Calculations on Hf2Co3Si4 (P-3m1) with N12 yield an average DOS within approximately ±0.2 eV of the Fermi level of 0.781 states/eV per atom.
Calculations on MgPbBi2 (P4/mmm, no. 123) with MS-B86bl yield an average DOS within approximately ±0.2 eV of the Fermi level of 0.484 states/eV per atom and a mean carrier speed at the Fermi energy of 9.367 10⁵ m/s.